Computed values

According to HISS, KNp2Te6 [Immm] has a calculated E_g of 0.00 eV.
At the GGA-PBEsol level, monoclinic Cd5HgO6 [#12] ((001) biaxial strain, ε = -0.8%) shows an electronic density of states near the Fermi level (within about 0.4 eV) of 0.287 states/eV per atom, a strain energy of 1.063 meV/atom and a mean biaxial stress (tension positive) of -1.459 GPa.
At the HSE level, rhombohedral CaTlInPbCl6 [#146] (remark: doubtful) shows an effective mass of electrons of 1.21 m_e.
According to r²SCAN, cubic Rb2AgBiBr6 [#225] (+1% strain applied along the [111] axis) has a calculated E_g of 1.62 eV.
According to HSE, trigonal Sn2GeS6 [#164] has a calculated minimum vertical band gap of 1.898 eV.
At the HSE level, orthorhombic MnAl6 (-2.4% strain applied along the [010] axis) shows a calculated E_g of 0.00 eV. Measurements on unstrained MnAl6 (Cmcm) find a band gap of 0 eV (metallic, no gap).
According to MACE-MPA-0 (machine-learned potential), tetragonal Yb4Sb2O [#139] has a volume per atom of 24.9 Å³ per atom.
According to r2SCAN+rVV10, Ta5WV4 [P4/mmm] has a volume per atom of 15.8 Å³ per atom.